DFT results

Formula	Space group	Method	Result
CdZn3S2Se2	P3m1	Stillinger-Weber (force field)	bulk elastic modulus 74 GPa
titanium aluminum carbide 312 MAX phase	-	DFT (PBE)	atomic volume 12.7 Å3/atom
O6 Pb2 Sn1 Ti1	R3m, #160	SevenNet-l3i5 (machine-learned potential)	atomic volume 13.5 Å3/atom
Pb3CdSSe3	R3m	DFT (PBE)	θ$_D$ from the mean sound velocity 187.8 K